Calculated properties

Within PBEsol+DMFT, CoPdCu4Zn6 (I4/mmm) is found to have a calculated band-gap energy of 0.00 eV.
TiGeSe (P4/nmm) (+0.5% uniaxial strain along [100]) was studied in WC, where its calculated band-gap energy equals 0.00 eV.
Within DFT (PBEsol), Zr$_{2}$LaAg$_{3}$ (P4/mmm) is found to have a calculated band-gap energy of 0.00 eV.
Mn$_{2}$BaF$_{6}$ (P$\bar{3}$1m) (spins up-up-down) was studied in mBEEF, where its calculated band-gap energy equals 3.21 eV.
Within DFT (PBEsol), Al$_{3}$Ru$_{4}$Ti (P4/mmm) (remark: doubtful: it relaxed to a cell whose proportions differ from the given one's by over 8%) is found to have a calculated band-gap energy of 0.00 eV.
Within HSE06 hybrid DFT, CdAgCuGeSe$_{2}$Te$_{2}$ (P1) (+1% uniaxial strain along [010]) is found to have a calculated band-gap energy of 0.66 eV.
Within rev-vdW-DF2, Y$_{2}$O$_{3}$ (Pbca) (on the lattice of In2O3) is found to have a calculated band-gap energy of 4.71 eV. Measurements on unstrained Y2O3 (Ia-3) find a band gap of 5.6 eV (approximate value).
Within DFT (PBEsol), Zn$_{4}$BeSe$_{4}$Te (R3m) is found to have a calculated band-gap energy of 1.22 eV.
HfZnO$_{3}$ (I4/mcm) was studied in HSE06 hybrid DFT, where its calculated band-gap energy equals 2.15 eV.
Within HSE06 hybrid DFT, ZrPbAl$_{2}$O$_{6}$ (R3) (R3 order with 23% unlike pairs) is found to have a calculated band-gap energy of 4.12 eV.
Within AM05, Pb2SiO4 (Pnma) (at 7.5 GPa) is found to have a calculated band-gap energy of 2.99 eV.
Within DFT (PBEsol), PdPtCoFe (Pmmm) (on the lattice of FeCoPtNi) is found to have a calculated band-gap energy of 0.00 eV.
CdHgZn4O6 (P3m1) was studied in B3LYP, where its calculated band-gap energy equals 0.94 eV.
Within vdW-DF2, PbZnPt$_{3}$Sb (P1) is found to have a calculated band-gap energy of 0.00 eV.
La2Co2PbGe3Si2 (Iba2) was studied in DFT-LDA, where its calculated band-gap energy equals 0.00 eV.
La$_{4}$SbP$_{2}$Te (P2/m) was studied in r²SCAN+SOC, where its calculated band-gap energy equals 0.00 eV.
Within DFT (PBEsol), Bi$_{2}$CuLu (P4/nmm) (on the lattice of LuCuSb2) is found to have a calculated band-gap energy of 0.00 eV.
MoCdF$_{6}$ (R$\bar{3}$) (-1.6% biaxial strain in the (0001) plane) was studied in HSE06 hybrid DFT (remark: doubtful: it relaxed to a cell whose proportions differ from the given one's by over 8%), where its calculated band-gap energy equals 2.31 eV.
AuLaO$_{2}$ (Pnnm) (+0.5% biaxial strain in the (010) plane) was studied in DFT (PBEsol), where its calculated band-gap energy equals 2.16 eV.
PAt$_{3}$ (R$\bar{3}$) (+1.5% biaxial strain in the (0001) plane, other dimensions held) was studied in DD-PBE0, where its calculated band-gap energy equals 1.79 eV.
Zn$_{3}$Be$_{2}$S$_{5}$ (R3m) was studied in MN12-SX, where its calculated band-gap energy equals 3.73 eV.
Sr2RhZnN (P4/mmm) was studied in HSEsol, where its calculated band-gap energy equals 0.00 eV.
Within r2SCAN meta-GGA, NbHfCGe (P$\bar{3}$m1) (on the lattice of HfNbCSn) is found to have a calculated band-gap energy of 0.00 eV.
Within CAM-B3LYP, CdPbSe$_{2}$ (P3m1) (at 4 GPa) is found to have a calculated band-gap energy of 3.54 eV.
Ge$_{2}$S$_{2}$SeTe (Pm) (+0.5% biaxial strain in the (100) plane) was studied in HSE06+D3(BJ), where its calculated band-gap energy equals 0.00 eV.
Al$_{3}$LaMg$_{4}$ (P4/mmm) (-3% biaxial strain in the (100) plane) was studied in HSE06 hybrid DFT, where its calculated band-gap energy equals 0.00 eV.
Within HSE06 hybrid DFT, Ga$_{2}$BiScO$_{6}$ (P$\bar{3}$) is found to have a calculated band-gap energy of 3.74 eV.
Hg$_{7}$Se$_{5}$Te$_{2}$ (R3m) was studied in DFT (PBEsol), where its calculated band-gap energy equals 0.00 eV.
Within GW (G0W0@HSE06), Ca3Mg2Li2P4 (P-3m1) is found to have a calculated band-gap energy of 2.51 eV.
Within r2SCAN meta-GGA, Mg2AlSbN4 (Pmn21) (-0.75% uniaxial strain along [001]) is found to have a calculated band-gap energy of 2.27 eV.
Within HSE06 hybrid DFT, IrCo2NiAl4 (R-3m) is found to have a calculated band-gap energy of 0.00 eV.
Within HSEsol, Zn$_{2}$Cu$_{2}$Sr$_{3}$As$_{4}$ (P$\bar{3}$m1) is found to have a calculated band-gap energy of 0.46 eV.